PBE predicts that ZnSiS3 (Cc) ([001] axis strained by +3%, remaining dimensions unchanged) (remark: doubtful) has an electron effective mass of 0.72 electron masses.

LDA predicts that a freestanding sheet of ordered AlSe0.5S0.5 (remark: doubtful) has an electron effective mass of 0.53 electron masses.

r2SCAN predicts that MgSnSiO5 (Amm2) (uniaxial strain ε = +1.6% along [001]) has an electron effective mass of 0.38 electron masses.

r2SCAN predicts that CdHg3Zn2S6 (P3m1) has an electron effective mass of 0.09 electron masses.

AM05 predicts that InGaS2 (P-6m2) has an electron effective mass of 0.16 electron masses.

PBEsol predicts that Ti2N2O (Cmc21) (+1.5% uniaxial strain along [100]) (remark: doubtful: the k-points may have missed a band edge, or a crossing of bands) has an electron effective mass of 0.97 electron masses.

PBEsol gives LiLu4AlSe8 (F-43m) (+2.4% biaxial strain in the (110) plane, other dimensions held) an electron effective mass of 0.24 electron masses.

r2SCAN predicts that Ba3HfSn2O9 (P4/mmm) has an electron effective mass of 0.28 electron masses.

r2SCAN predicts that YTaO4 (Cmmm) has an electron effective mass of 0.89 electron masses.

PBEsol+U predicts that TlMnF3 (Pm-3m) has an electron effective mass of 0.46 electron masses.

PBE predicts that ordered Hf0.25Ti0.75O2 (C2/m) ([010] axis strained by +3%, remaining dimensions unchanged) (remark: doubtful) has an electron effective mass of 0.93 electron masses.

PBEsol predicts that InGaAl2P4 (R3m) ([0001] axis strained by +1.5%, remaining dimensions unchanged) has an electron effective mass of 0.33 electron masses.

PBE gives KNbS3 (R3m) an electron effective mass of 0.43 electron masses.

PBE predicts that ordered Hf0.5Zr0.5O2 (P21) (+1.6% biaxial (100) strain at constant perpendicular cell length) has an electron effective mass of 1.47 electron masses.

PBEsol predicts that delafossite CuAlO2 (R-3m) (-1.6% biaxial strain in the (0001) plane) has an electron effective mass of 0.68 electron masses.

PBEsol predicts that MgHf2O5 (Cmcm) (5 GPa) (remark: doubtful) has an electron effective mass of 0.50 electron masses.